Computed values

- Cu$_2$MgCl$_4$ [No. 39]: PET-OMat-S+D3(BJ) (machine-learned potential) V/N 21.3 Å^3/atom
- Sc$_2$NiIn$_8$ [No. 123]: MACE-MPA-0 (machine-learned potential) V/N 22.4 Å^3/atom
- ZrSeTe [P21/m]: rev-vdW-DF2 V/N 28.0 Å^3/atom
- Mg$_4$Pt$_2$PdZn [No. 166]: DFT-HSE06 V/N 16.0 Å^3/atom